According to r²SCAN, Sr2Ca2Mg [I4/mmm] has a unit cell dimension a of 4.223 angstrom, a length of lattice vector c of 24.31 angstrom, a mass density of 2.142 g/cm3, an average distance from each atom to its closest neighbor of 3.723 angstrom and a shortest interatomic contact of 3.622 angstrom. According to r²SCAN, a CaZrNi2Sb2(11-20) slab [R3m] (4.3 Å thin film) has an electron affinity of 3.03 eV. At the r²SCAN+D3(BJ)-ATM level, a Sr2ScO3F(100) slab [P4/nmm] (6.0 Å thin film) (remark: doubtful: it includes the strain energy of another functional's geometry) shows an E_surf of 1.06 J/m^2. At the r²SCAN+rVV10 level, a Vac_{As}^0 center (next to 4 Sc and 2 Ti) in Sc4TiAs5 [I4/m] (periodic cell with 40 atoms) shows a mean density of states in a window of roughly ±0.4 eV centred on E_F of 0.362 states/eV per atom. At the GGA-PBEsol level, RhGeO4 [Cmmm] shows a computed energy band gap of 0.00 eV. According to HISS, an Y3Sc2AlN6(010) slab [C2/m] (9.8 Å thin film) has an electron affinity of 1.47 eV. According to vdW-DF, La substituting for Sr in SrNi2Si2N [I4/mmm] (1 in 5) has a mean density of states in a window of roughly ±0.4 eV centred on E_F of 0.371 states/eV per atom. At the HSE level, a slab cut parallel to the (11-20) plane of SrAu2Ga2Sn (~9 Å thick, outermost Au replaced by Cd) shows a workfunction of 3.65 eV. At the r²SCAN+SOC level, S substituting for Te in Sc2SbTe [P4/mmm] (1 in 8) (remark: doubtful) shows a mean density of states in a window of roughly ±0.4 eV centred on E_F of 0.467 states/eV per atom. At the HSE level, a SrOs2O6(11-20) slab [P-31m] (10.6 Å thin film) (remark: doubtful: it includes the strain energy of another functional's geometry) shows an E_surf of 0.26 J/m^2. At the PET-OMat-S (machine-learned potential) level, Ga substituting for N in PtN2 [Pa-3] (1 in 16) shows a ΔE_sub of 3.23 eV. According to rev-vdW-DF2, a slab cut parallel to the (110) plane of Ta2WCu (~9 Å thick, outermost Cu replaced by Pt) has a mean density of states in a window of roughly ±0.2 eV centred on E_F of 0.785 states/eV per atom.